Simulation summary

[r2SCAN] Ni-substituting Mn at the [001] symmetric tilt Σ5 (310) grain boundary in CsCl-type NiAl, solute concentration at the boundary of 1 atom/0.78 nm² (remark: not checked against measurements): min E_seg vs. substitutional solute in bulk NiAl (E_seg < 0: segregation favored) = -0.69 eV
[PBEsol] Ni substituting for Al at the coincidence interface of NiAl(110) with bcc Ta(110), one antisite atom per 0.70 nm², matched at 2:3 surface cells, rotated by 0°, Ta strained by 0.1% and 0.1% (remark: not checked against measurements; an idealized interface, with no sites tried inside the Ta): min E_seg vs. substitutional solute in bulk NiAl (E_seg < 0: segregation favored) = -0.32 eV
[rev-vdW-DF2] Cl substituting for Ni at the coincidence interface of NiAl(110) with two sheets of graphene, one solute atom per 1.04 nm², matched at 9:20 surface cells, rotated by 30°, graphene strained by 0.8% and -1.2% (remark: not checked against measurements; an idealized interface, with no sites tried inside the graphene; the solute relaxes over 1 Å off that site): min E_seg vs. substitutional solute in bulk NiAl (E_seg < 0: segregation favored) = -3.72 eV
[PBEsol] S-for-Ni substitution at the CSL interface of NiAl(110) and WC-type TaN(0001) (Ta-terminated), 1.51 nm² of interface per solute atom, surface cell ratio 13:20, relative rotation 16.1°, residual TaN strain 1.5% / -0.6% (remark: not checked against measurements; an idealized interface, with no sites tried inside the TaN): min E_seg vs. substitutional solute in bulk NiAl (E_seg < 0: segregation favored) = -2.00 eV